Calculated properties

compound, symmetry, case, theory, largest shift of a host atom [Å]
face-centered cubic gold, -, "neutral carbon interstitial, 27-atom supercell", PBEsol, 0.097
Zr2AlC MAX phase, P63/mmc, "neutral interstitial aluminum, 32-atom supercell", LDA, 0.910
MgGeCS, Pmm2, "neutral sulfur on the germanium site, 32-atom supercell", r²SCAN, 0.405
TaCu, R-3m, "neutral hydrogen interstitial, 32-atom supercell", PBE, 0.158
alpha-GeTe, R3m, "neutral Ge interstitial, under -1.6% of biaxial strain in the (0001) plane, 32-atom cell", PBEsol, 0.698
La3Si3Sb, P-6m2, "neutral C interstitial, 28-atom cell", LDA, 0.622
MnTe (manganese telluride), P-3m1, "neutral interstitial manganese, 36-atom supercell", PBEsol, 0.166
NbPS, Immm, "neutral interstitial phosphorus, 30-atom supercell", r²SCAN, 1.111
CsRb3H4, Pm-3m, "neutral interstitial rubidium, 32-atom supercell", PBEsol, 0.706
galena (lead sulfide), Fm-3m, "neutral lithium interstitial, 32-atom supercell", r²SCAN, 0.324
rutile titanium dioxide, -, "neutral nitrogen interstitial, 24-atom supercell", PBE, 0.686
InB2P2As, I-4m2, "neutral phosphorus vacancy, 30-atom supercell", PBEsol, 0.472
GaAlSb2, Pm, "neutral lithium interstitial, 24-atom supercell", PBEsol, 0.109
Si4CGe3, Amm2, "neutral hydrogen interstitial, 32-atom supercell", PBE, 1.537
Nb3C2I, P-3m1, "neutral B interstitial, 24-atom cell", PBEsol, 1.469
δ-molybdenum mononitride, P63mc, "neutral hydrogen interstitial, 32-atom supercell", PBEsol, 0.098
Mg2AsI, R3m, "neutral magnesium vacancy (4-fold site), 28-atom supercell", PBE, 0.340
Hf2S2SeTe, Pm, "neutral F interstitial, 24-atom cell", rev-vdW-DF2, 0.490
CaRuN2, R3m, "neutral N vacancy (4-fold site), 28-atom cell", PBE, 0.204
jadeite (NaAlSi2O6), C2/c, "neutral oxygen vacancy (site 2 of 3), 40-atom supercell", PBE, 0.211
SnSSe, P3m1, "neutral O interstitial, 24-atom cell", PBE+D3(BJ), 0.594
NaLiTaNbO6, C2, "neutral copper interstitial, 30-atom supercell", PBE, 0.141
CdZnSe2, P3m1, "neutral interstitial zinc, 32-atom supercell", PBEsol, 0.206
rosiaite-type strontium metaantimonate, -, "neutral lithium interstitial, 27-atom supercell", PBEsol, 0.168